Relaxed structures from a DFT study of the gas-phase ligand exchange YCp3 + Al(CH3)3 → Y(CH3)Cp2 + Al(CH3)2Cp

They can include metastable forms and fragments. Learned potentials proposed many of the starting structures.

A free molecule (11 C, 13 H and 1 Y atoms, singlet), relaxed in ωB97X-D3(BJ):
25
pbc="F F F"
Y 0.1 0.193 -0.171
C 1.283 1.667 -1.607
H 2.329 1.308 -1.716
H 1.374 2.691 -1.196
H 0.887 1.769 -2.634
C -0.202 0.274 2.426
H -1.215 0.251 2.831
C 0.54 1.437 2.086
H 0.196 2.47 2.18
C 1.814 1.029 1.623
H 2.613 1.687 1.28
C 1.86 -0.388 1.668
H 2.714 -1.01 1.391
C 0.617 -0.854 2.17
H 0.341 -1.897 2.336
C -1.681 -0.165 -2.058
H -1.82 0.646 -2.774
C -0.764 -1.233 -2.186
H -0.079 -1.388 -3.022
C -0.89 -2.063 -1.039
H -0.337 -2.985 -0.847
C -1.894 -1.508 -0.207
H -2.235 -1.916 0.746
C -2.377 -0.33 -0.83
H -3.173 0.315 -0.45

The reactants' complex (1 Al, 18 C, 24 H and 1 Y atoms, singlet), relaxed in ωB97X-D3(BJ):
44
pbc="F F F"
Y 0.877 -0.176 -1.342
C 2.745 -2.013 -1.028
H 2.626 -2.721 -0.208
C 2.257 -2.188 -2.352
H 1.716 -3.06 -2.727
C 2.661 -1.069 -3.115
H 2.46 -0.913 -4.174
C 3.351 -0.178 -2.262
H 3.799 0.773 -2.554
C 3.419 -0.774 -0.972
H 3.916 -0.349 -0.1
C 1.192 0.854 1.113
H 1.969 1.598 1.296
C 1.313 -0.541 1.324
H 2.21 -1.057 1.661
C 0.08 -1.146 1.028
H -0.158 -2.207 1.112
C -0.845 -0.109 0.686
H -1.865 -0.258 0.335
C -0.143 1.127 0.738
H -0.566 2.111 0.538
C -0.244 1.828 -2.658
H 0.037 2.851 -2.401
C 0.385 1.009 -3.634
H 1.246 1.289 -4.241
C -0.308 -0.221 -3.684
H -0.081 -1.063 -4.338
C -1.37 -0.164 -2.74
H -2.11 -0.946 -2.558
C -1.345 1.113 -2.133
H -2.044 1.478 -1.382
Al -1.889 0.358 2.858
C -0.423 0.813 4.083
H 0.4 0.08 4.052
H 0.009 1.809 3.893
H -0.802 0.818 5.122
C -2.701 -1.432 3.023
H -3.428 -1.444 3.856
H -1.957 -2.217 3.242
H -3.258 -1.742 2.121
C -3.084 1.795 2.219
H -3.886 1.978 2.958
H -2.567 2.76 2.073
H -3.593 1.543 1.272

An intermediate (1 Al, 18 C, 24 H and 1 Y atoms, singlet), relaxed in ωB97X-D3(BJ):
44
pbc="F F F"
Y -0.509 -0.709 -0.171
C 1.779 -1.191 -1.483
H 2.327 -0.351 -1.91
C 1.969 -1.729 -0.196
H 2.692 -1.376 0.536
C 1.071 -2.817 -0.035
H 0.984 -3.457 0.844
C 0.349 -2.963 -1.243
H -0.397 -3.728 -1.452
C 0.768 -1.946 -2.131
H 0.409 -1.791 -3.149
C 0.69 0.77 2.002
H 1.559 1.374 2.298
C 0.653 -0.63 2.325
H 1.522 -1.272 2.446
C -0.676 -1.007 2.508
H -1.028 -2.008 2.763
C -1.493 0.171 2.385
H -2.576 0.21 2.49
C -0.675 1.249 2.106
H -0.993 2.282 1.964
C -3.096 -1.22 0.213
H -3.43 -1.451 1.224
C -3.051 0.061 -0.389
H -3.325 1.006 0.079
C -2.608 -0.108 -1.725
H -2.495 0.683 -2.466
C -2.37 -1.483 -1.942
H -2.031 -1.934 -2.873
C -2.66 -2.171 -0.739
H -2.605 -3.248 -0.58
Al 1.346 1.89 0.179
C 0.945 3.738 0.733
H 1.226 3.944 1.781
H 1.537 4.438 0.114
H -0.112 4.031 0.615
C 3.268 1.552 -0.058
H 3.617 0.51 -0.022
H 3.823 2.108 0.719
H 3.603 1.968 -1.026
C 0.112 1.553 -1.387
H -0.835 2.1 -1.267
H 0.766 2.223 -1.98
H -0.052 0.727 -2.099
